Calculated properties

Formula  Space group  Case  Method  Remark  Result
α-Al2O3  R-3c  C on Al's site next to Ge on Al's site, charge +1, spin 1/2, about C3 symmetry, nucleus: O with 4 Al at 1.84 to 1.97 Å, 2.57 Å from the atom with the most spin, mean of 3 alike  r²SCAN on HSE06 geometries  in a test radical the isotropic part was over 25% off the all-electron value  isotropic ¹⁷O hyperfine coupling a -7.91 MHz; axial ¹⁷O hyperfine coupling b (A∥ = a + 2b) -2.98 MHz
monoclinic zirconium(IV) oxide  P21/c, no. 14  Ru-on-Zr substitution, charge 0, spin 1, about C1 symmetry, nucleus: O with 3 Zr at 2.07 to 2.15 Å, 2.8 Å from the atom with the most spin  HSE06  -  isotropic ¹⁷O hyperfine coupling a -5.58 MHz; axial ¹⁷O hyperfine coupling b (A∥ = a + 2b) -2.17 MHz; quadrupole coupling eQVzz/h of ¹⁷O 1.76 MHz; field-gradient asymmetry η 0.38; net spin on the atom (in its Voronoi cell) 0.025 electrons; net s spin on the atom (in its PAW sphere) 0.001 electrons